Simulation summary

compound	system	method	remark	substrate workfunction (WF) before SAM deposition [eV]
clean Al(111)	ordered monolayer of the thiol C18H38S (R-SH → RS* + ½ H2, R = octadecyl), 4.84 × 10¹⁴ molecules/cm², 1 per cell	r²SCAN+rVV10 on rev-vdW-DF2 geometries	not checked against measurements	4.21
clean Ta(110)	ordered monolayer of the thiol C6HF5S (R-SH → RS* + ½ H2, R = pentafluorophenyl), 3.26 × 10¹⁴ molecules/cm², 2 per cell	r²SCAN+rVV10 on rev-vdW-DF2 geometries	not checked against measurements	5.02
bare RuAl(110)	ordered monolayer of the phosphonic acid C6H6F9O3P (R-PO(OH)2 → RPO3H* + ½ H2, R = 1H,1H,2H,2H-perfluorohexyl), 3.19 molecules per nm², 2 per cell	optB88-vdW on rev-vdW-DF2 geometries	not checked against measurements; r2SCAN+rVV10's magnetism here may be an artefact; noisy by about 0.05 eV	4.92
bare Ti(0001)	ordered monolayer of the amine C10H6F17N (R-NH2 → RNH2*, R = 1H,1H,2H,2H-perfluorodecyl), 2.25 molecules per nm², 1 per cell	BEEF-vdW on rev-vdW-DF2 geometries	not checked against measurements; r2SCAN+rVV10's magnetism here may be an artefact	4.53
clean Ir(111)	ordered monolayer of the alcohol C10H5F17O (R-OH → RO* + ½ H2, R = 1H,1H,2H,2H-perfluorodecyl), 3.14 × 10¹⁴ molecules/cm², 2 per cell	optB88-vdW on rev-vdW-DF2 geometries	not checked against measurements; noisy by about 0.05 eV	5.78
clean Ni(111)	ordered monolayer of the phosphonic acid C6H7O3P (R-PO(OH)2 → RPO3H* + ½ H2, R = phenyl), 3.85 × 10¹⁴ molecules/cm², 2 per cell	optB88-vdW on rev-vdW-DF2 geometries	not checked against measurements; noisy by about 0.05 eV	5.39
clean Pt(111)	ordered monolayer of the sulfonic acid C10H5F17O3S (R-SO3H → RSO3* + ½ H2, R = 1H,1H,2H,2H-perfluorodecyl), 3.75 × 10¹⁴ molecules/cm², 1 per cell	r²SCAN+rVV10 on rev-vdW-DF2 geometries	not checked against measurements	5.84
bare ZrN(100) surface	ordered monolayer of the amine C4H11N (R-NH2 → RNH2*, R = butyl), 3.18 × 10¹⁴ molecules/cm², 1 per cell	optB88-vdW on rev-vdW-DF2 geometries	not checked against measurements; noisy by about 0.05 eV	2.70